| formula | symmetry | system | functional | result |
|---|---|---|---|---|
| CrMn | P4/nmm | (2,2) superlattice | DFT-PBEsol | density of states within about 0.4 eV of the Fermi level 1.328 states/eV per atom |
| GaPt₂V | P6₃/mmc | - | DFT-PBEsol | density of states within about 0.4 eV of the Fermi level 1.135 states/eV per atom; spin polarisation near the Fermi level 19.73 %; largest spin moment on one atom 0.247 μB |
| ZnSbP | R3m | - | DFT-PBEsol | density of states within about 0.4 eV of the Fermi level 0.307 states/eV per atom |
| HfTiCo2B6 | Amm2 | 1 + 1 superlattice | HISS | density of states within about 0.4 eV of the Fermi level 0.119 states/eV per atom |
| VTi₄ | I4/m | - | MGGAC | density of states within about 0.4 eV of the Fermi level 1.823 states/eV per atom |
| CoTiGe | Pnma | - | rSCAN | density of states within about 0.4 eV of the Fermi level 0.714 states/eV per atom |
| MoTaN | P4/nmm | - | DFT-r2SCAN | density of states within about 0.4 eV of the Fermi level 0.268 states/eV per atom |
| WVLa₂N₄ | P4/mmm | (1,1) superlattice | DFT-PBEsol | density of states within about 0.4 eV of the Fermi level 0.347 states/eV per atom; shear modulus (Hill average) 131.4 GPa; Young's modulus (Hill average) 321.8 GPa; elastic constant C11 496.0 GPa; elastic constant C12 172.1 GPa; elastic constant C13 92.45 GPa |